Calculated properties

Crystal	Space group	Case	Method	Remark	Result
zinc-blende ZnSe	-	interstitial platinum diffusion, charge state 0	HSE06	this method missed its lab check	migration energy for three-dimensional diffusion 0.63 eV
ordered ferroelectric Hf0.5Zr0.5O2	-	interstitial argon diffusion, charge state 0	HSE06	r2SCAN's barrier changed by -0.35 eV from the smaller supercell to the larger, so it may not be converged in the cell's size; r2SCAN's value in the smaller cell, where this and the later corrections are taken, differs from the larger cell's by 0.34 eV; this method missed its lab check	activation energy for migration along [0 0 1] 1.52 eV
rutile germanium dioxide	-	interstitial tungsten diffusion, charge state +6	r²SCAN	r2SCAN's barrier changed by -0.87 eV from the smaller supercell to the larger, so it may not be converged in the cell's size; In r2SCAN a form with the displaced host atom further from the guest, or the host further rearranged, lies up to 0.9 eV below the lowest compact form; this method missed its lab check	activation energy for migration along [0 0 1] 1.86 eV
GaSb	F-43m	Br migration by the interstitial mechanism, zinc-blende, charge -1	HSE06	In r2SCAN, at the highest saddle, a mostly filled level lies 0.26 eV above the host's conduction edge, so with that method's gap the defect may not hold this charge there	migration barrier in all three dimensions 0.83 eV
Ga2O3	-	Ag migration by the interstitial mechanism, β-phase, charge +1	r²SCAN	this method missed its lab check	activation energy for migration along [0 1 0] 0.10 eV
tungsten molybdenum manganese boride W2MoMn3B4	No. 38	boron diffusion via vacancies, path: the easiest	r2SCAN on a learned potential's paths	-	diffusion energy barrier 3.30 eV
polar orthorhombic hafnium oxide	-	interstitial manganese diffusion, charge state +3, unpaired electrons: 4	RPA+ on r2SCAN's orbitals	r2SCAN's barrier changed by +0.44 eV from the smaller supercell to the larger, so it may not be converged in the cell's size; this method missed its lab check	activation energy for migration along [0 0 1] 2.35 eV
GaN	-	P migration by the interstitial mechanism, wurtzite, charge +3	RPA+ on HSE06's orbitals	this method missed its lab check	migration energy within the (0 0 1) plane 1.14 eV